* HfZr2S4Se2 in P-3m1, neutral S-on-Se antisite, 36-atom cell, from the pure elements: HSE06+D3(BJ) (remark: doubtful: it includes the strain energy of another functional's geometry) formation energy E_f -0.43 eV
* AsCuO4 in C2/c, N_O defect (site 2 of 2), 3.12% N: HSE unit-cell parameter a 7.655 Å, cell parameter along the b axis 6.025 Å, cell parameter along the c axis 7.289 Å, average distance from the dopant site to its 2 nearest neighbors 1.835 Å, change in cell volume per atom 0.063 %
* cobalt platinum telluride Co2PtTe6 in P-31m, (10-10) facet, 11.6 Å film: BEEF-vdW (remark: doubtful: it includes the strain energy of another functional's geometry) γ_surf 0.71 J/m^2
* cadmium indium aluminum selenide CdInAlSe4 in I-4: r²SCAN unit-cell parameter a 5.984 Å, cell parameter along the c axis 10.96 Å
* BaZnAlSi2 in I-4m2, (100) surface, 8.9 Å film: GGA-PBEsol γ_surf 0.78 J/m^2
* Fe-Al compound Fe2Al in P-3m1: MEAM (force field) atomic volume 12.4 Å^3/atom
* Au-Pb compound AuPb3 in I-42m, (100) facet, 9.0 Å film: LDA density of electronic states g(E) within roughly 0.2 eV on either side of the Fermi level 0.511 states/eV per atom
* iron rhodium silicide FeRh4Si2 in R-3m, (10-11) facet, 6.9 Å film: rMS-RPBEl work function Φ 4.28 eV